compound; symmetry; theory; ε_elec from r2SCAN
SrZnAsF; P4/nmm; DFT (r2SCAN); 6.84
ThGeO4; P4/nbm; DFT (r2SCAN); 4.17